DFT results

loss of one O atom from adsorbed HCOOH to the Ru(10-15) surface, leaving CHOH* and O*, at a C2H5 precoverage of 5.9 per nm², surface cell area 1.35 nm²
functional: harmonic transition-state theory on r2SCAN+rVV10//rev-vdW-DF2
remark: the same calculation in rev-vdW-DF2 missed its lab check on clean surfaces' barriers; the layer rearranges into a higher form than its reference, and a lower one may exist; the layer has a lower arrangement that the search missed; the search may have missed a lower arrangement of the layer
lg(k_fwd/s⁻¹) at 200 °C: 1.8
lg(k_fwd/s⁻¹) at 300 °C: 3.7
lg(k_fwd/s⁻¹) at 400 °C: 5.0

gas-phase ion-pair formation e⁻ + SbH2(NEt2) → SbH(NEt2)⁺ + H⁻ + e⁻
functional: B2GP-PLYP-D3(BJ)//ωB97X-D3(BJ)
remark: not checked against measurements
0 K thermochemical limit for the reaction: 8.47 eV

zircon-type ZrSiO4, H–Al defect pair (H_i–Al_Si), charge +1, spin 1/2, about C1 symmetry, nucleus: O with 1 Si at 1.64 Å and 2 Zr at 2.19 to 2.32 Å, 2.79 Å from the atom with the most spin
functional: r2SCAN on HSE06 geometries
remark: in a test radical the isotropic part was over 25% off the all-electron value
¹⁷O isotropic hyperfine coupling constant: -5.71 MHz
¹⁷O dipolar hyperfine coupling T (A∥ = a_iso + 2T): -5.84 MHz

β-Ga2O3(010) slab with a fluorinated surface holding 11.6 F per nm², ligand transfer F* + AlCl2(CH3) → Cl* + AlFCl(CH3), which hands Cl to a top Ga atom (originally bonded to 3 F and 2 O), 1.37 nm² surface cell
functional: RPBE//r2SCAN+rVV10
remark: r2SCAN+rVV10 missed its lab check on barriers; a higher saddle may lie on the way; a lower path may exist; a more strongly bound state lies off this path; the surface is metastable, as it has a lower form
highest overall barrier between any state and a later state, with the desorption step counted: 1.04 eV

surface reaction Co(CH2CHCH2)* + H* = Co* + CH3CHCH2* on the Co/Si-terminated (110) facet of CoSi2
functional: rev-vdW-DF2
remark: this method missed its lab check; the saddle is only one stage's, and another may be higher; DFT didn't follow the whole path
activation energy relative to the separately adsorbed reactants: 0.56 eV

a-InGaZnO4 with 6.9 surface OH sites per nm², band of the W-F stretch of F bonded to W (mixed with the bend of OH bonded to Ga and W; the higher in wavenumber of 2 such; one mode per cell) at the reacting site after the step O-H* + WF6 → O-WF5* + HF, cell area 1.2 nm²
functional: rev-vdW-DF2
remark: one small patch, and a learned potential made the glass; the product may have lower forms
mean internuclear distance r of the bonds taking part in the stretch: 1.878 Å

W on Mo's site in free-standing monolayer MoS2 (2H) under 2% biaxial tension
functional: rev-vdW-DF2
remark: not checked against measurements
formation energy for q = 0, chemical potentials from bcc W and bcc Mo: 0.16 eV

normal Si-Si bond with added fluorine near the Si(001)/SiO2 interface in model 2, z = 1.9 Å into Si, with z = 0 at interface 1
functional: HISS
remark: one site in one model; a metastable level in HSE06; the same calculation in HSE06 missed its lab check
Fermi energy relative to the Si VBM at which charge states +1 and 0 are equally stable: 1.26 eV

rhombohedral BaTiO3 in R3m, Zn on Ti's site
functional: r2SCAN
QTAIM charge of the Zn atom with the defect in the 0 charge state: 1.36 e
QTAIM charge of the Zn atom with the defect in the -2 charge state: 1.37 e

amorphous In-Ga-Zn-O (In:Ga:Zn = 10:1:1), O atom (neighbours Zn at 2.02 Å (which has 4 O), In at 2.05 Å (5 O), In at 2.12 Å (6 O)), melt-quench model no. 6, without defects, 1 eV smearing, energy calibration from the experimental ZnO peak position
functional: LAK with a full core hole on r2SCAN geometries
remark: not checked against measurements; a learned potential made the glass
O K-edge absorption cross section at the 1st of 3 peaks: 0.89 Mb
O K-edge XAS intensity at the top of peak 2 of 3 (as a cross section): 0.92 Mb
absolute height of the 3rd of 3 oxygen K-edge absorption peaks: 0.42 Mb

a-Ga-Zn-O (cation ratio Ga:Zn = 1:1), Zn atom (bonded to 5 O; 3.94 Å from the defect) at an O vacancy (charge 0; the missing O was bonded to 2 Ga and 1 Zn; nearest metals Ga at 1.5 Å, Ga at 1.6 Å, Zn at 2.3 Å, Zn at 3.3 Å and Ga at 3.6 Å)
functional: r2SCAN
remark: not checked against measurements; a learned potential made the glass; with the core hole its sign may differ
Zn 1s BE shift (initial state only) vs. mean Zn BE of the defect-free film: 0.34 eV
defect-induced initial-state shift in the Zn 1s binding energy of the same atom: 0.10 eV

a-In-Ga-O (cation ratio In:Ga = 1:2), O atom (neighbours Ga at 1.84 Å (which has 5 O), Ga at 1.85 Å (4 O), In at 2.15 Å (6 O)), melt-quench model no. 7, without defects, 1 eV smearing, energy calibration from the experimental ZnO peak position
functional: LAK with a full core hole on r2SCAN geometries
remark: such values missed their lab check; a learned potential made the glass
O K-edge absorption threshold (taken at a cross-section of 0.25 Mb): 532.62 eV
center of gravity of the O K-edge absorption from 528 to 548 eV: 538.65 eV
E_peak (O K-edge XAS, peak 1 of 3): 534.3 eV
O K-edge absorption peak energy (2nd of 3 peaks): 537.7 eV
O K-edge absorption peak energy (3rd of 3 peaks): 541.5 eV

C in Fd-3m, Pt on C's site, charge -2, spin 1, about C3v symmetry, nucleus: C with 4 C at 1.54 to 1.57 Å, 2.91 Å from the atom with the most spin, mean of 6 alike
functional: HSE06
remark: the ground state is unsure
smallest-magnitude principal value of the ¹³C hyperfine tensor: 7.96 MHz
A(¹³C) principal value (second largest in magnitude): 8.41 MHz
¹³C hyperfine principal value A_zz (largest in magnitude): 9.94 MHz
core-polarization correction to the ¹³C Fermi-contact hyperfine coupling: -0.35 MHz

4H-SiC in P63mc, Ti–Si defect pair (Ti_Si–Si_C), 4H polytype, charge -1, spin 1/2, on the quasi-cubic site of C and the quasi-cubic site of Si, about Cs symmetry, nucleus: C with 4 Si at 1.87 to 1.89 Å, 3.99 Å from the atom with the most spin, mean of 2 alike
functional: PBEsol on HSE06 geometries
carbon-13 contact hyperfine coupling: 36.0 MHz
¹³C anisotropic hyperfine parameter b (A∥ = a + 2b): 0.99 MHz
integrated spin magnetization in the atom's Voronoi volume: 0.015 electrons

O2 adsorbed on Rh(211) precovered with 1.7 acac per nm², 1.78 nm² cell, acac: acetylacetonate
functional: optB88-vdW//rev-vdW-DF2
remark: the same calculation in rev-vdW-DF2 missed its lab check on clean surfaces; an adsorbed state may be short-lived
adsorption energy E_ads (negative = bound): -2.30 eV

Si(100)-(2×1), with one Cl on each dimer atom, Cl atom (in AlCl2; bonded to Al; one of 2 alike) of reacted AlMeCl2 (split into AlCl3 (with Cl from the slab, with no bond to the surface) and CH3 (on Si)), coverage 0.85 per nm²
functional: HSE06 ΔSCF on r2SCAN+rVV10 geometries
remark: its lab check passed, but had no case like this; other products may be lower
Cl 2p3/2 core ionization energy (relative to the vacuum level of the surface with no adsorbate, calibrated using one experimental peak): 204.96 eV

amorphous In-Ga-Zn-O (In:Ga:Zn = 4:1:1), O atom (bonded to 3 In and 1 Zn; 2.79 Å from the defect) at interstitial H (charge -1; as a hydroxyl; nearest metals In at 2.6 Å, In at 2.7 Å, In at 2.7 Å, In at 2.7 Å and In at 2.7 Å)
functional: r2SCAN
remark: such values missed their lab check; a learned potential made the glass; the structure isn't a minimum in HSE06; it may ionize in a larger cell; metals trap two of the electrons, and in HSE06 such forms are almost never as stable as charge +1
C_Q(¹⁷O): 1.74 MHz
quadrupolar asymmetry: 0.87

amorphous In-Ga-Zn-O (In:Ga:Zn = 1:4:1), In atom (bonded to 5 O; to 4 O without the defect; 2.67 Å from the defect) at interstitial H (charge -1; as a hydroxyl; nearest metals Ga at 2.5 Å, In at 2.7 Å, In at 2.8 Å, In at 3.2 Å and Ga at 3.2 Å)
functional: r2SCAN
remark: not checked against measurements; a learned potential made the glass; metals trap two of the electrons, and in HSE06 such forms are almost never as stable as charge +1; without the cell's charged background, about 0.2 eV higher per unit of positive charge; with the core hole its sign may differ
In 1s BE shift (initial state only) vs. mean In BE of the defect-free film: 0.46 eV
defect-induced initial-state shift in the In 1s binding energy of the same atom: -0.21 eV

gas-phase dissociative ionization e⁻ + Hf(NMe2)2(OiPr) → Hf(NMe2)(OiPr) + NMe2⁺ (rearranged) + 2 e⁻
functional: ωB97M-V//ωB97X-D3(BJ)
remark: not checked against measurements
0 K thermochemical limit for the reaction: 9.39 eV

Ge(100)-(2×1), with one OH and one H on each dimer, and every OH on the same side of the row, band of the Ge-O stretch of O bonded to Ge and Mo (mixed with the Mo-O stretch of O bonded to Ge and Mo; one mode per cell) at the reacting site after the step O-H* + MoO2Cl2 → O-MoO2Cl* + HCl, 1.3 nm² cell
functional: rev-vdW-DF2
remark: the product may have lower forms
mean internuclear distance r of the bonds taking part in the stretch: 1.858 Å

bare Ni(111), ordered monolayer of the thiol C8H18S (R-SH → RS* + ½ H2, R = octyl), 3.85 molecules per nm², 1 per cell
functional: BEEF-vdW on rev-vdW-DF2 geometries
remark: not checked against measurements
monolayer formation energy per molecule from the uncoated substrate and the vapor (negative values favorable): -1.56 eV
WF of the uncoated surface: 5.28 eV

step c-[CH(O)CH2CH2CHCHCH2CH2CH](ad) → cod(ad) + O(ad) on the (111) facet of Pt, cod: 1,5-cyclooctadiene
functional: harmonic transition-state theory on optB88-vdW//rev-vdW-DF2
remark: the same calculation in rev-vdW-DF2 missed its lab check on barriers
lg(k_fwd/s⁻¹) at 200 °C: 2.8
lg(k_fwd/s⁻¹) at 300 °C: 4.7
lg(k_fwd/s⁻¹) at 400 °C: 6.0
log10(k_rev/s⁻¹) at 300 °C, per site at unit coverages: 2.3

the aqueous cleavage of the Si-O bond of Si(OH)3-OSi(OH)3 (a cluster model of SiO2) by HF, no further explicit waters, etchant at 1 mol/L, associative path
functional: PBE0-D3(BJ)/SMD//B3LYP-D4
remark: this method missed its lab check
activation free energy at 25 °C (largest rise from the reactants or any earlier minimum): 93.9 kJ mol⁻¹
per-bond log10 TST rate (rate in s⁻¹) for 1 M etchant at T = 25 °C: -3.7

H_i near the a-Y2O3/a-SiO2 interface, amorphous Y2O3 layer, 3.8 Å away from interface 1, bonded to 1 oxygen when the charge is +2 and to 3 yttrium when it is -1
functional: HSE06
remark: one site in one model; the glass itself may hold the carrier; includes a wider rearrangement of the stack; a charge may be bound only by the small cell; its depth differs with its charge; this method missed its lab check
trap energy E_T − E_V for the +2/+1 transition, with respect to the a-Y2O3 valence band: 0.62 eV
E_CBM(a-Y2O3) − ε(+2/+1): 4.54 eV
trap energy E_T − E_V for the +2/+1 transition, with respect to the a-SiO2 valence band: 2.18 eV
E_CBM(a-SiO2) − ε(+2/+1): 5.29 eV